We ran DFT-HSE06 on Al on Zn's site near the interface of amorphous Al2O3 on amorphous InGaZn4O7 (0.0 Å into the amorphous Al2O3 from interface 2, at a site bonded to 3 O) (remark: one site in one model; shallow levels aren't counted) and found that its stable charge across the gap of amorphous InGaZn4O7 is 1 e.

We ran DFT-r2SCAN on substitutional Nb on an Hf site near the amorphous HfO2/amorphous InGaZn4O7 interface (interface 1, depth 0.8 Å into a-HfO2, 5 oxygen neighbors) (remark: one site in one model; shallow levels aren't counted; includes a wider rearrangement of the stack) and found that its stable charge across the gap of amorphous InGaZn4O7 is 1 e.